ZrSSe [R3m]
functional: PBE+D3(BJ)
remark: doubtful
density of states within about 0.2 eV of the Fermi level: 0.153 states/eV per atom

ReMoS2Se2 [Pm]
functional: DFT (LDA)
density of states within about 0.2 eV of the Fermi level: 0.449 states/eV per atom

ZrVC2 [R-3m], uniaxially strained by -3.6% along [11-20]
functional: DFT-PBE
density of states within about 0.2 eV of the Fermi level: 0.443 states/eV per atom
mean Fermi velocity: 3.994 10⁵ m/s
energy relative to the unstrained cell: 19.59 meV/atom
uniaxial stress, positive in tension: -16.02 GPa

LaAgPbSb [P4/nmm]
functional: DFT-PBE
density of states within about 0.2 eV of the Fermi level: 0.608 states/eV per atom

TaVS5 [Pm]
functional: DFT-r2SCAN
density of states within about 0.2 eV of the Fermi level: 0.373 states/eV per atom

CoB [Pnma], -1.5% biaxial strain in the (001) plane
functional: rev-vdW-DF2
remark: doubtful
density of states within about 0.2 eV of the Fermi level: 0.146 states/eV per atom

α-Zr [P63/mmc]
functional: LDA+SOC
density of states within about 0.2 eV of the Fermi level: 1.054 states/eV per atom

CuAuO2 [R-3m]
functional: DFT-PBE
density of states within about 0.2 eV of the Fermi level: 0.497 states/eV per atom
mean Fermi velocity: 3.243 10⁵ m/s